* (110)-oriented cubic CdAg2Li surface (Fm-3m), 6.9 Å film: r²SCAN+D4 work function 3.96 eV
* (100)-oriented t-HfO2 surface, 8.8 Å film: DFT (LDA) calculated band gap 3.25 eV; vs observed: bulk HfO2 (phase not stated): band gap 5.8 eV
* (100)-oriented orthorhombic AlPt2Ti2As surface (Pmn21), 3.9 Å film: DFT-PBEsol surface energy 1.74 J/m2
* cubic In3AlSb4 (Pm-3m): DFT-PBEsol (remark: doubtful: the cell and its end members may not have kept one structure) energy of mixing from InSb and AlSb in the Fm-3m structure 22.53 meV/atom
* cubic Rh2Y (Fd-3m), neutral vacant rhodium site, 24-atom cell: DFT-PBEsol mean outward shift of the defect site's first shell of neighbours -0.005 Å, largest shift of a host atom 0.026 Å
* 2H-VTe2: DFT (LDA) net magnetic moment 0.27 μB/atom
* (10-10)-oriented trigonal Sn4Cu3Au surface (P-3m1), 3.6 Å film: DFT-PBE work function 4.37 eV
* TiSi, (010) film, about 9 Å thick, with Al for the outermost Si: DFT-r2SCAN work function 4.26 eV
* trigonal ZrSSe (P3m1), nanosheet, 2 layers: PBE+D3(BJ) cleavage energy 0.45 J/m2
* orthorhombic SnZnCdO4 (Imma): PBEsol+U (remark: doubtful: the gap is so narrow that the bands may be inverted) mean electron effective mass 0.15 m_e
* rhombohedral Ru2ZrHfSb2 (R3m): PET-OMAD-S (machine-learned potential) (remark: without LO-TO splitting) highest zone-center phonon frequency 179 cm-1
* Ga5AlSe3S3, neutral selenium-on-gallium antisite defect (next to 1 Al, 2 S and 1 Se) in a sheet, 36-atom cell, from the pure elements: DFT (LDA) (remark: doubtful: it includes the strain energy of another functional's geometry) formation energy 2.10 eV
* Li2PtOsO6 (R-3): DFT-PBE density of states within about 0.4 eV of the Fermi level 0.425 states/eV per atom
* (010)-oriented orthorhombic TaAlO4 surface (Pbcn), 16.9 Å film: DFT-PBEsol calculated smallest direct gap 3.279 eV
* trigonal Nb2TaTiN4 (P3m1): DFT (LDA) density of states within about 0.4 eV of the Fermi level 0.308 states/eV per atom
* orthorhombic Hf2ZrGeO8 (Pmm2): DFT-r2SCAN mean electron effective mass 0.66 m_e